Simulation summary

According to HSE06, cubic lead scandium tantalate has a calculated minimum direct energy gap of 3.65 eV, a calculated band-gap energy (incl. SOC) of 3.26 eV and a calculated minimum direct band gap with spin-orbit coupling of 3.26 eV.